DFT results

| Formula | Symmetry | Case | Theory | Result |
|---|---|---|---|---|
| Fe2MoV5 | I4/mmm | Cr on the Mo site (Cr(Mo)), 1 in every 4 substituted | HSE | ΔE_sub 0.66 eV |
| (1 0 1) Pd5Rh surface | P4/mmm | d_slab = 8.0 Å | HSE | theoretical bandgap energy 0.00 eV |
| AgTi | - | (101) film, thickness ~14 Å, Cu replacing the outermost Ag atoms | HSE | workfunction 4.17 eV |
| (0 0 1) BCrW surface | Pnma | d_slab = 10.6 Å | rMGGAC | workfunction 4.45 eV |